First-principles data

Q: What does DFT (LDA) give for Ca<sub>Rb</sub> in Cs1 O4 Os1 Rb1 (I-4, tetragonal) (sublattice concentration 1/4)?
A: The net spin moment of the cell is 0.914 μB and the largest spin moment on one atom is 0.128 μB.

Q: What does r²SCAN+rVV10 give for vanadium on the Ti site (site 1 of 2) in Ge1 Pt3 Si2 Ti3 (Imm2, orthorhombic) (sublattice concentration 1/12)?
A: The net spin moment of the cell is 1 μB and the largest spin moment on one atom is 1.222 μB.

Q: What does DFT (LDA) give for H<sub>i</sub>[0] in I4 Rb1 Tl3 (Cmmm, orthorhombic) (32-atom supercell)?
A: The net spin moment of the cell is 1 μB and the largest spin moment on one atom is 0.379 μB.

Task: estimate the hybrid DFT (HSE06) result for W<sub>Ta</sub> in K4 Nb1 O12 Ta3 (Im-3m, cubic) (sublattice concentration 1/6) (remark: doubtful).
Answer: net spin moment of the cell 0.500 μB and largest spin moment on one atom 0.177 μB

Task: estimate the AM05 result for Ta substituting for Mg in NiAs-type MgTe (P63/mmc) (1 in 36) (remark: doubtful: the moment doesn't fit the electron count, so bands are partly filled on this k-mesh).
Answer: net spin moment of the cell 2.503 μB and largest spin moment on one atom 1.427 μB

Task: estimate the TASK result for S<sub>I</sub> (next to 6 Ca) in Ca1 I1 N1 Sr1 (P-6m2, hexagonal) (sublattice concentration 1/8).
Answer: net spin moment of the cell 1 μB and largest spin moment on one atom 0.250 μB

Task: estimate the DFT (r2SCAN) result for Zn substituting for Fe in Cs4Fe2O5 (C2/c) (1 in 8) (remark: not the ground state).
Answer: net spin moment of the cell 34 μB and largest spin moment on one atom 3.730 μB

Q: What does DFT (LDA) give for Au<sub>Al</sub> in zinc aluminate spinel (sublattice concentration 1/16)?
A: The net spin moment of the cell is 2 μB and the largest spin moment on one atom is 0.832 μB.

Task: estimate the LAK result for V<sub>Al</sub>[0] (site 1 of 4) in Al7 As4 Sb3 (Imm2, orthorhombic) (28-atom supercell) (remark: doubtful: the moment doesn't fit the electron count, so bands are partly filled on this k-mesh).
Answer: net spin moment of the cell 0.513 μB and largest spin moment on one atom 0.185 μB

Q: What does DFT (r2SCAN) give for Cu<sub>Cd</sub> (site 2 of 2) in ordered Cd<sub>0.25</sub>Zn<sub>0.75</sub>O (Pm, monoclinic) (sublattice concentration 1/4)?
A: The net spin moment of the cell is 1 μB and the largest spin moment on one atom is 0.654 μB.

Q: What does MS1 give for In substituting for Si in Hf2ZrSiC4 (P3m1) (1 in 4)?
A: The net spin moment of the cell is 0.994 μB and the largest spin moment on one atom is 0.160 μB.

Q: What does PBEsol+SOC give for P<sub>O</sub> (site 4 of 4) in Ba1 Cl2 H2 O7 (C2/c, monoclinic) (sublattice concentration 1/14)?
A: The net spin moment of the cell is 1 μB, the largest spin moment on one atom is 0.365 μB and the largest orbital moment on one atom, in size is 0.003 μB.